DFT results

MgAu2P (Cmcm) was studied in r²SCAN, where its electronic density of states near the Fermi level (within about 0.4 eV) equals 0.238 states/eV per atom. GePt4Si3 (Cmc21) ((001) in-plane biaxial strain of +1%, no out-of-plane cell relaxation) was studied in TPSS, where its electronic density of states near the Fermi level (within about 0.4 eV) equals 0.269 states/eV per atom.